With B3LYP-D4/C-PCM with 12 explicit outer waters, we obtain for [Pt(C2H8N2)(OH)4] in water (octahedral, singlet, ligand bound by 2 amine N; ligand, in any protonation state: ethylenediamine) an average Pt–N(amino) bond distance of 2.071 angstrom, an average Pt–O(hydroxide) bond length of 2.026 angstrom, a count of donated hydrogen bonds to outer-sphere water of 7 and a number of hydrogen bonds donated to the solute by outer-shell water molecules of 8.